DFT results

crystal & case & theory & remark & result \\
\hline
CH$_{3}$OH* dissociation to CH$_{2}$OH* + H* on CH$_{2}$CHCH$_{2}$/Mo(110) with 2.7 CH$_{2}$CHCH$_{2}$ species/nm² & slab cell with a surface area of 1.12 nm² & rev-vdW-DF2 & not checked against measurements & reaction energy with each species adsorbed separately -0.38 eV \\
the reaction Ru(C2H4)Cl(CO)3* → RuCl(CO)3* + C2H4* on Al-terminated RuAl(100) & - & rev-vdW-DF2 & this method puts whole depositions too far uphill & reaction energy with each species adsorbed separately -0.72 eV \\
dissociation of adsorbed cyclo[C(CCH)CHCHCHCH] into cyclo[C(CCH)CCHCHCH]* and H* on Al/Ir-terminated IrAl(110) & - & rev-vdW-DF2 & not checked against measurements & reaction energy with each species adsorbed separately -0.10 eV \\
reaction Al(CH3CH(CH2)CH3)(N(CH3)2)* → Al(CH3CH(CH2)CH3)* + N(CH3)2* on Al/Sc-terminated Al3Sc(111) & - & rev-vdW-DF2 & this method puts whole depositions too far uphill & reaction energy with each species adsorbed separately 0.38 eV \\
reaction Zr(MeCp)* → Zr* + (MeCp)* on Si-terminated ZrSi2(021) (axes c < a < b) & - & optB88-vdW//rev-vdW-DF2 & this method puts whole depositions too far uphill & reaction energy with each species adsorbed separately 1.85 eV \\
Ru(cyclo-CCHCHCHCH)* → Ru* + cyclo-CCHCHCHCH* on Ru(10$\bar{1}$1) & - & RPBE//rev-vdW-DF2 & this method puts whole depositions too far uphill & reaction energy with each species adsorbed separately 0.01 eV \\
cleavage of hydrogen from surface-bound AlH$_{3}$I, with AlH$_{2}$I and H both staying adsorbed, on Al$_{3}$Ta(110) terminated by aluminum & - & rev-vdW-DF2 & this method puts whole depositions too far uphill & reaction energy with each species adsorbed separately 0.16 eV \\
reaction CpH* → (Cp)* + H* on Al-terminated γ-TiAl(110) & - & RPBE//rev-vdW-DF2 & not checked against measurements & reaction energy with each species adsorbed separately -0.52 eV \\
W(110), with half a layer of O in threefold hollows (2×1) & reaction BuSH → SBu* + H* (by S-H scission, with the H going to the surface's O; BuSH = butanethiol), 1.13 nm² cell & r²SCAN+rVV10 & not checked against measurements & reaction energy before product desorption, relative to the separated reactants -1.65 eV \\
the reaction SiCl3N(C(CH3)(NCH3))(CH3)* → Me-amd* + SiCl3* on Si-terminated MnP-type RhSi(011) (axes b < a < c) & Me-amd: N,N'-dimethylacetamidinate & optB88-vdW//rev-vdW-DF2 & not checked against measurements; a lower, chelated state may have been missed & reaction energy with each species adsorbed separately -1.12 eV \\
Si(100)(2×1)-Cl, one Cl atop each dimer atom & etch step (*Si)GeCl3 + *Si-Cl → *Si-*Si + GeCl4(g), where the two that stay were already bonded before the step (GeCl4 leaving, with a neighbour's Cl; once the site has reacted with 2 Cl2; Ge in place of the reacting Si atom), 1.18 nm² slab cell & RPBE//r²SCAN+rVV10 & not checked against measurements; includes the strain of a crowded layer & ΔE to separated products, best site found -2.71 eV; ΔE$_{rxn}$ (to adsorbed products) -1.94 eV \\
bare beta-Si$_{3}$N$_{4}$(0001) & reaction Hf(NEtMe)4 → Hf(NEtMe)3* + NEtMe* (dissociative adsorption), in-plane supercell area 1.50 nm² & HSE06-D3(BJ)//r²SCAN+rVV10 & not checked against measurements; other bonds change too & reaction energy relative to the separated reactants -6.48 eV \\
bare Cu(111) & reaction Mo(cht)(CO)3 → Mo(cht)(CO)2* + CO* (Mo(cht)(CO)3 = tricarbonyl(cycloheptatriene)molybdenum), 0.88 nm² cell & RPBE//r²SCAN+rVV10 & not checked against measurements & ΔE, separated reactants → adsorbed products, annealed surface 0.84 eV \\
a-Ta$_{2}$O$_{5}$ with a surface OH coverage of 4.7 per nm² & reaction [C4H9O3P]H* + Hf(NMe2)4 → [C4H9O3P]Hf(NMe2)3* + HNMe2 (Hf(NMe2)4 = tetrakis(dimethylamido)hafnium) at a full inhibitor layer of butylphosphonic acid (bound by BuPO3H2 + OH* → PC4H10O3* + H2O; 4.7 per nm²), in-plane cell area 1.27 nm² & r²SCAN+rVV10 & not checked against measurements; one patch of a glass that a learned potential made; the slab has a lower form & reaction energy before product desorption, relative to the separated reactants 0.23 eV \\
Mo(NH$_{2}$)(PF$_{3}$)$_{3}$* → Mo(NH)(PF$_{3}$)$_{3}$* + H* on the Mo/N-terminated β-Mo$_{2}$N(001) surface & - & r²SCAN+rVV10//rev-vdW-DF2 & this method puts whole depositions too far uphill & reaction energy with each species adsorbed separately 0.36 eV \\
CH$_{3}$CH$_{2}$OH* → CH$_{2}$CH$_{2}$OH* + H* on Rh(111) & - & rev-vdW-DF2 & not checked against measurements & reaction energy with each species adsorbed separately -0.04 eV \\
the reaction Ta(NH)Br5* → Ta(HBr)NBr4* on N-terminated ε-TaN(10-11) & - & rev-vdW-DF2 & this method puts whole depositions too far uphill & reaction energy with each species adsorbed separately 1.09 eV \\
the reaction Ir(cod)* → Ir* + cod* on Si-terminated IrSi(011) (axes b < a < c) & cod: 1,5-cyclooctadiene & r²SCAN+rVV10//rev-vdW-DF2 & this method puts whole depositions too far uphill & reaction energy with each species adsorbed separately 1.38 eV \\
the reaction Ru(Cp)* + H* → Ru* + CpH* on Ru/Si-terminated CsCl-type RuSi(110) & - & rev-vdW-DF2 & this method puts whole depositions too far uphill & reaction energy with each species adsorbed separately 1.31 eV \\
reaction cyclo[C(CC)CCHCHCH]* → CCHCHCHCCC* on Al/Ni-terminated NiAl(110) & - & optB88-vdW//rev-vdW-DF2 & not checked against measurements & reaction energy with each species adsorbed separately 0.64 eV \\
cleavage of chlorine from surface-bound Al(CH$_{3}$)$_{2}$BrCl, with Al(CH$_{3}$)$_{2}$Br and Cl both staying adsorbed, on Al$_{3}$Ti(110) terminated by aluminum & - & rev-vdW-DF2 & this method puts whole depositions too far uphill; an adsorbate has partly split & reaction energy with each species adsorbed separately 0.05 eV \\
a-Al$_{2}$O$_{3}$ with a surface OH coverage of 7.2 per nm² & reaction [C2F3O2]* + MoO2Cl2 → Cl* + [C2F3O2]MoO2Cl* at a full inhibitor layer of CF3COOH (bound by CF3COOH + OH* → C2O2F3* + H2O; 3.6 per nm²), less one molecule per cell,, in-plane cell area 1.11 nm² & optB88-vdW//r²SCAN+rVV10 & not checked against measurements; in the adsorbed product the ligand only bridges to the surface; one patch of a glass that a learned potential made; the slab has a lower form & reaction energy before product desorption, relative to the separated reactants 0.22 eV \\
cleavage of fluorine from surface-bound SiH$_{2}$F, with SiH$_{2}$ and F both staying adsorbed, on CoSi$_{2}$(111) terminated by silicon & - & rev-vdW-DF2 & not checked against measurements & reaction energy with each species adsorbed separately 0.12 eV \\
the reaction acac* + H2O* → Hacac* + OH* on Ir(111) & Hacac: acetylacetone (enol), acac: acetylacetonate & RPBE//rev-vdW-DF2 & not checked against measurements & reaction energy with each species adsorbed separately 0.52 eV \\